GW (G₀W₀@r2SCAN) run on MoO3-II, cadmium-on-molybdenum substitution (CdMo), 1 in 8 finished: theoretical energy of the lowest unoccupied state relative to the highest occupied state = 1.414 eV
r²SCAN run on Ga3PAsSb (P3m1), selenium-on-phosphorus substitution (SeP) (site 1 of 2), 1 in 8 finished: theoretical energy of the lowest unoccupied state relative to the highest occupied state = 0.000 eV
HSE run on Rb2MnF5 (P4/mmm), Ni substituting for Mn, 1 in 4 finished: theoretical energy of the lowest unoccupied state relative to the highest occupied state = 0.300 eV, net spin magnetisation per cell = 3 μB, largest atomic spin magnetic moment = 3.758 μB
HSE run on thortveitite-type Sc2Ge2O7, erbium-on-scandium substitution (ErSc), 1 in 6 finished: theoretical energy of the lowest unoccupied state relative to the highest occupied state = 6.058 eV, net spin magnetisation per cell = 3 μB, largest atomic spin magnetic moment = 2.958 μB
LAK run on Al3PAsSb (C2221), neutral Sb vacancy, 24-atom cell finished: theoretical energy of the lowest unoccupied state relative to the highest occupied state = 0.000 eV
DSH run on WMoAs2Br2 (P3m1), neutral arsenic-site vacancy (VAs) (next to 3 Mo), 24-atom cell (remark: doubtful: the moment doesn't fit the electron count, so bands are partly filled on this k-mesh) finished: theoretical energy of the lowest unoccupied state relative to the highest occupied state = 0.000 eV, net spin magnetisation per cell = 1.5 μB, largest atomic spin magnetic moment = 0.663 μB
GGA-PBEsol run on In4GaAs3Sb2 (R3m), germanium-on-arsenic substitution (GeAs) (site 3 of 3), 1 in 12 finished: theoretical energy of the lowest unoccupied state relative to the highest occupied state = 0.000 eV
HSE run on Ta3Nb5P8 (P1) finished: theoretical energy of the lowest unoccupied state relative to the highest occupied state = 0.071 eV
r2SCAN+rVV10 run on In2Ga6AsSb7 (Cm), neutral Ga vacancy (site 5 of 6), 48-atom cell (remark: doubtful: the moment doesn't fit the electron count, so bands are partly filled on this k-mesh) finished: theoretical energy of the lowest unoccupied state relative to the highest occupied state = 0.000 eV
HSE run on hafnium titanium aluminum nitride (HfTi7Al2N6) (P3m1), boron-on-nitrogen substitution (BN) (site 1 of 6), 5.56% B finished: theoretical energy of the lowest unoccupied state relative to the highest occupied state = 0.000 eV
HSE run on GeS2 (Fdd2), bismuth-on-sulfur substitution (BiS) (site 2 of 3), 1 in 24 finished: theoretical energy of the lowest unoccupied state relative to the highest occupied state = 1.409 eV, net spin magnetisation per cell = 1 μB, largest atomic spin magnetic moment = 0.400 μB
GGA-PBEsol run on hafnium tin oxide (HfSnO4) (Pmn21), nitrogen-on-oxygen substitution (NO) (next to 2 Hf and 1 Sn), 12.5% N finished: theoretical energy of the lowest unoccupied state relative to the highest occupied state = 0.277 eV
r2SCAN+rVV10 run on CuSiO3 (Pmma), tin-on-silicon substitution (SnSi), 1 in 6 (remark: not the ground state; doubtful: two programs disagree under rVV10) finished: theoretical energy of the lowest unoccupied state relative to the highest occupied state = 1.168 eV
N12-SX run on sodium chromium selenide (NaCr5Se8) (C2/m), neutral selenium-site vacancy (VSe) (site 1 of 4), 28-atom cell finished: theoretical energy of the lowest unoccupied state relative to the highest occupied state = 0.464 eV, net spin magnetisation per cell = 30 μB, largest atomic spin magnetic moment = 3.238 μB
DFT-LDA run on kesterite Cu2ZnGeTe4 finished: theoretical energy of the lowest unoccupied state relative to the highest occupied state = 0.000 eV
DD-PBE0 run on SrGeP2O8 (C2/c), neutral hydrogen interstitial defect (H_i), 48-atom cell finished: theoretical energy of the lowest unoccupied state relative to the highest occupied state = 3.617 eV, net spin magnetisation per cell = 1 μB, largest atomic spin magnetic moment = 0.258 μB
r²SCAN run on Ga2Al5As4Sb3 (R3m), neutral aluminum-site vacancy (VAl) (site 4 of 5), 42-atom cell (remark: doubtful: the moment doesn't fit the electron count, so bands are partly filled on this k-mesh) finished: theoretical energy of the lowest unoccupied state relative to the highest occupied state = 0.000 eV
WC run on Ga7As4Sb3 (Cm) finished: theoretical energy of the lowest unoccupied state relative to the highest occupied state = 0.000 eV
vdW-DF2 run on barium lanthanum ruthenium oxide (BaLa2RuO6) (R-3), neutral barium-on-lanthanum antisite (BaLa), 40-atom cell finished: theoretical energy of the lowest unoccupied state relative to the highest occupied state = 0.000 eV
DD-r2SCANH run on calcium gallium oxide (CaGa4O7) (C2/c), phosphorus-on-oxygen substitution (PO) (site 1 of 4), 1 in 14 finished: theoretical energy of the lowest unoccupied state relative to the highest occupied state = 0.000 eV
HISS run on gallium aluminum nitride (Ga2Al5N7) (Imm2), carbon-on-nitrogen substitution (CN) (site 2 of 4), 2.86% C finished: theoretical energy of the lowest unoccupied state relative to the highest occupied state = 2.519 eV, net spin magnetisation per cell = 1 μB, largest atomic spin magnetic moment = 0.477 μB
GGA-PBEsol run on In7As5Sb2 (Cm), neutral fluorine interstitial defect (F_i), 42-atom cell finished: theoretical energy of the lowest unoccupied state relative to the highest occupied state = 0.000 eV
DD-r2SCANH run on FeVP2O8F2 (P-1), neutral fluorine-site vacancy (v_F), 28-atom cell finished: theoretical energy of the lowest unoccupied state relative to the highest occupied state = 2.248 eV, net spin magnetisation per cell = 11 μB, largest atomic spin magnetic moment = 4.320 μB
HSE run on Cs2SnBr2Cl4 (I4/mmm), iodine-on-bromine substitution (IBr), 1 in 8 finished: theoretical energy of the lowest unoccupied state relative to the highest occupied state = 2.950 eV